Calculated properties

According to PBEsol+DMFT, CsCl-type RuTi (+6.75% shear strain between [110] and [001]) has a largest local d moment surviving at long times in the paramagnet of 0.042 μ_B, a maximum equal-time d-shell moment of 1.556 μ_B and a quasiparticle mass enhancement factor m*/mb of 1.119.